Calculated properties

PBEsol gives CsScCdBr₆ (P312) (remark: without LO-TO splitting) a maximum zone-center phonon frequency (no LO-TO splitting) of 253 cm⁻¹.

PBEsol gives Sr₂TlInBrCl₅ (P1) a direction-averaged optical dielectric constant of 3.322 and a zero-frequency electronic refractive index (directional average) of 1.823.

r²SCAN+rVV10 predicts that NaSe₂F₂ (C2/m) has a calculated band gap of 0.00 eV.

r2SCAN predicts that NbPd₆Sn (P4/mmm) has a cell volume per atom of 15.7 Å³/atom.